First-principles data

- wurtzite GaP (space group P63mc), -1.5% biaxial strain in the (11-20) plane: DFT-PBEsol energy relative to the unstrained structure 5.785 meV atom⁻¹, mean biaxial stress (tension positive) -2.861 GPa
- As2SSe2 (space group R-3m), +1.5% biaxial strain in the (0001) plane: rVV10 energy relative to the unstrained structure 3.561 meV atom⁻¹, mean biaxial stress (tension positive) 1.630 GPa
- wurtzite ZnSe (space group P63mc), -4.5% biaxial strain in the (10-10) plane, other dimensions held: DFT-r2SCAN energy relative to the unstrained structure 48.66 meV atom⁻¹, mean biaxial stress (tension positive) -8.360 GPa
- Ag2CO3 (space group P21/m), +2.25% shear strain between [001] and [010]: r²SCAN+rVV10+SOC energy relative to the unstrained structure 0.536 meV atom⁻¹, shear stress 0.632 GPa
- rhombohedral Ba2GaAl (space group No. 160), biaxially strained by +4.5% in the (0001) plane, cell otherwise fixed: DFT-HSE06 energy relative to the unstrained structure 32.85 meV atom⁻¹, mean biaxial stress (tension positive) 2.561 GPa
- monoclinic Ga3AlN3Sb (space group No. 8), under biaxial strain of -1.2% in the (001) plane: DFT-HSE06 energy relative to the unstrained structure 2.385 meV atom⁻¹, mean biaxial stress (tension positive) -2.217 GPa
- orthorhombic LaGe5 (space group No. 71), biaxially strained by +2.25% in the (100) plane, cell otherwise fixed: PET-OMat-S (machine-learned potential) energy relative to the unstrained structure 9.320 meV atom⁻¹, mean biaxial stress (tension positive) 2.985 GPa
- tetradymite-type Bi2Se2Te, under biaxial strain of -1.5% in the (0001) plane: GFN1-xTB (tight binding) energy relative to the unstrained structure 2.461 meV atom⁻¹, mean biaxial stress (tension positive) -0.980 GPa
- trigonal SnGe6C (space group No. 156), uniaxially strained by +1.5% along [0001]: MACE-MPA-0 (machine-learned potential) energy relative to the unstrained structure 1.369 meV atom⁻¹, uniaxial stress σ (positive in tension) 1.339 GPa
- monoclinic Be2Zn2TeSe3 (space group No. 6), under biaxial strain of -2% in the (100) plane: DFT-PBEsol energy relative to the unstrained structure 7.794 meV atom⁻¹, mean biaxial stress (tension positive) -3.092 GPa
- AlSiCN (space group P3m1), +1.5% biaxial strain in the (11-20) plane: PET-OMAD-S+D3(BJ) (machine-learned potential) energy relative to the unstrained structure 6.537 meV atom⁻¹, mean biaxial stress (tension positive) 6.650 GPa
- rhombohedral LaCoH6 (space group No. 166), biaxially strained by -1.5% in the (0001) plane, cell otherwise fixed: DFT-PBEsol energy relative to the unstrained structure 2.696 meV atom⁻¹, mean biaxial stress (tension positive) -3.325 GPa
- tetragonal Cd3Hg2Se5 (space group No. 119), uniaxially strained by -1% along [100]: Stillinger-Weber (force field) energy relative to the unstrained structure 0.612 meV atom⁻¹, uniaxial stress σ (positive in tension) -0.703 GPa
- monoclinic BaCF (space group No. 12), biaxially strained by +2.4% in the (001) plane, cell otherwise fixed: DFT-r2SCAN energy relative to the unstrained structure 8.162 meV atom⁻¹, mean biaxial stress (tension positive) 2.389 GPa
- triclinic TlTeS (space group No. 1), under biaxial strain of +1.5% in the (001) plane: DFT-r2SCAN energy relative to the unstrained structure 0.942 meV atom⁻¹, mean biaxial stress (tension positive) 0.310 GPa
- orthorhombic zirconium orthogermanate (space group No. 65), under biaxial strain of -1.5% in the (001) plane: GAM energy relative to the unstrained structure 5.788 meV atom⁻¹, mean biaxial stress (tension positive) -4.940 GPa
- monoclinic Cd2Hg2ZnSe5 (space group No. 8), biaxially strained by +1.5% in the (001) plane, cell otherwise fixed: DFT-r2SCAN energy relative to the unstrained structure 4.376 meV atom⁻¹, mean biaxial stress (tension positive) 1.632 GPa
- KBa2BiO5 (space group Immm), -3% biaxial strain in the (010) plane: MACE-MPA-0 (machine-learned potential) energy relative to the unstrained structure 17.03 meV atom⁻¹, mean biaxial stress (tension positive) -4.736 GPa
- tetragonal ScAl5N6 (space group No. 115), under biaxial strain of +0.8% in the (110) plane: MS1 energy relative to the unstrained structure 0.957 meV atom⁻¹, mean biaxial stress (tension positive) 1.942 GPa
- AgAlS2 (space group P3m1), -1.5% biaxial strain in the (0001) plane: PET-MAD-S 1.6 (machine-learned potential) energy relative to the unstrained structure 4.151 meV atom⁻¹, mean biaxial stress (tension positive) -2.493 GPa
- tetragonal SnSi5 (space group No. 119), uniaxially strained by +3.6% along [110]: DFT-r2SCAN energy relative to the unstrained structure 10.22 meV atom⁻¹, uniaxial stress σ (positive in tension) 4.186 GPa
- K2NiF4-type C2S (space group No. 139), +2.4% [110] uniaxial strain, lateral dimensions fixed: rigid-ion Morse (force field) energy relative to the unstrained structure 6.349 meV atom⁻¹, uniaxial stress σ (positive in tension) 7.419 GPa
- monoclinic RbNaZnS2 (space group No. 15), shear strain of +3.6% between the [010] and [100] directions: DFT (LDA) energy relative to the unstrained structure 1.443 meV atom⁻¹, shear stress 0.531 GPa
- hexagonal diamond elemental silicon (space group No. 194), shear strain of +4.5% between the [1-100] and [0001] directions: DFT (LDA) energy relative to the unstrained structure 5.980 meV atom⁻¹, shear stress 2.147 GPa